Simulation summary

DD-PBE0 run on H2O impurity (one molecule, intact or as two OH) in underdense amorphous InGaZnO₄ (4.75 g/cm³), at a site beside a void where it rests at charge 0 as two hydroxyls, with O bonded to Zn at 2.01 Å, In at 2.29 Å, In at 2.30 Å, and O bonded to Ga at 1.91 Å, In at 2.35 Å (remark: a learned potential made the glass; not checked against measurements, and a related check on crystals missed; one site in one model) finished: ΔE(molecule → 2 OH) = -0.58 eV